Simulation summary

Within r2SCAN, with a core hole, ordered CdTe0.5Se0.5 [R3m, #160] (element: Cd) is found to have a mean Cd 3d5/2 binding energy with a core hole of 404.69 eV and a range of the Cd 3d5/2 binding energies over the sites of 0.24 eV.